First-principles data

compound & system & functional & remark & reaction barrier measured from the adsorbed initial state [eV] & ΔE$_{TS}$ vs. isolated reactants [eV] & reverse activation energy relative to the adsorbed products [eV] & overall reaction barrier, taken as the greatest climb from any state to a later one on the energy profile including desorption [eV] \\
\hline
α-cristobalite SiO$_2$ cut along the (101) plane and hydroxylated to 4.9 Q³ Si–OH groups per nm² & etch step (*O)3Si(CH3) + OH(g) → (*O)3Si(CH2•) + H2O(g) (OH• taking H), cell area 1.63 nm² & HSE06-D3(BJ)//r²SCAN+rVV10 with a ωB97M-V cluster correction & r2SCAN+rVV10 missed its lab check on barriers; a barrierless path may exist; semilocal DFT tends to lower or remove radicals' barriers & 0.12 & -0.32 & 0.93 & 0.62 \\